Simulation summary

a collision-limit estimate on r2SCAN-D4//PBE0-D3(BJ) run on gas-phase reaction Al(NMe2)2 → Al(NMe2) + NMe2 (remark: not checked against measurements) finished: upper-bound log10 k(p→∞) at 200 °C, with k in s⁻¹ = -3.6, upper-bound log10 k(p→∞) at 300 °C, with k in s⁻¹ = 0.3, upper-bound log10 k(p→∞) at 400 °C, with k in s⁻¹ = 3.0
a collision-limit estimate on CCSD(T)//PBE0-D3(BJ) run on gas-phase reaction Ag(hfac)(CO) → Ag(hfac) + CO, hfac: hexafluoroacetylacetonato (remark: not checked against measurements) finished: upper-bound log10 k(p→∞) at 200 °C, with k in s⁻¹ = 7.0, upper-bound log10 k(p→∞) at 300 °C, with k in s⁻¹ = 8.8, upper-bound log10 k(p→∞) at 400 °C, with k in s⁻¹ = 10.1
a collision-limit estimate on r2SCAN-D4//PBE0-D3(BJ) run on gas-phase reaction SnH3F → SnH2F + H (remark: not checked against measurements) finished: upper-bound log10 k(p→∞) at 200 °C, with k in s⁻¹ = -16.1, upper-bound log10 k(p→∞) at 300 °C, with k in s⁻¹ = -10.3, upper-bound log10 k(p→∞) at 400 °C, with k in s⁻¹ = -6.2
a collision-limit estimate on PBE0-D3(BJ) run on the gas-phase reaction SeMe(tBu) → SeMe + tBu (remark: not checked against measurements) finished: upper-bound log10 k(p→∞) at 200 °C, with k in s⁻¹ = -6.1, upper-bound log10 k(p→∞) at 300 °C, with k in s⁻¹ = -1.6, upper-bound log10 k(p→∞) at 400 °C, with k in s⁻¹ = 1.5